Computed values

The (010) facet of Ag2 Hg1 O4 Si1 in Fmm2, #42 was studied in r²SCAN, where its surface energy per unit area equals 0.4 J m-2.